DFT (LDA) gives K2AsBr5 (C2) (remark: doubtful) a hole effective mass m$_h$* harmonically averaged over directions of 1.809 m_0.